formula, system, theory, remark, ⁷¹Ga quadrupole coupling C_Q (eQV_zz/h) [MHz]
InGaZnO4 with an amorphous structure, "Ga atom (bonded to 4 O; 3.84 Å from the defect) at interstitial H (charge -1; as H on metal; nearest metals Zn at 1.7 Å, In at 2.1 Å, Zn at 2.9 Å, Ga at 3.0 Å and In at 3.2 Å)", HSE06 on r2SCAN geometries, such values missed their lab check; a learned potential made the glass; usually not the lowest form at this charge; includes a lasting rearrangement of the glass, 28.8